Simulation summary

Q: What does RPA@r2SCAN give for SiTe (F-43m)?
A: The total energy with respect to the Cmc21 structure is 760.0 meV per atom.